Computed values

Formula  Space group  Case  Functional  Remark  Result  expt.
Ga15AgO16F16  C2  NSP calculation  r²SCAN+rVV10  -  volume per atom 11 Å³ per atom  -
LiSbTeO6  R3  -  r²SCAN  -  volume per atom 11 Å³ per atom  -
RuAlLa2O6(010)  P21/c  -  r²SCAN  -  surface energy per unit area 1.4 J m-2  -
Fe2Be5Cu3O5(11-21)  P3m1  -  r²SCAN  -  surface energy per unit area 1.6 J m-2  -
Ba2PdSi  R3m  -  r²SCAN  -  crystal density 4.44 g cm⁻³; ΔE vs. competing phases 25 meV per atom; energy of cohesion 3.81 eV per atom; electronic density of states at the Fermi level N(EF) 0.41 per eV per atom  -
calcium fluoride(111)  Fm-3m  -  r²SCAN  -  surface energy per unit area 0.5 J m-2  surface energy 0.45 J/m² ((111) face, 298 K)
ReSc6N8  Fm-3m  -  r²SCAN  -  bulk modulus B 199 GPa  -
NbNiBa2O6  Fm-3m  -  r²SCAN+U  -  volume per atom 13 Å³ per atom  -
Mo6LiNa3Se8(12-32)  R-3  -  r²SCAN  perhaps lowered by a distortion  surface energy per unit area 0.4 J m-2  -
AlAgSi2As4  I-4  -  HSE06  -  heat of formation -0.2 eV per atom  -
Zn23Be2S24  P1  -  r²SCAN  -  electronic contribution to the dielectric constant from r2SCAN 5.67  -
rubidium stannate  Cmcm  -  HSE06  -  heat of formation -1.6 eV per atom  -
indium antimonate  P4/m  -  r²SCAN  -  magnetic moment per atom 0.0 μB/atom  -
Sc4CO3  Pm-3m  -  r²SCAN  -  volume per atom 11 Å³ per atom  -
GdBaO2  R-3m  -  r²SCAN  -  calculated bandgap 0.0 eV  -
CrGaSiO5  Pnma  -  HSE06, on the structure from r²SCAN  -  high-frequency dielectric constant 3.32  -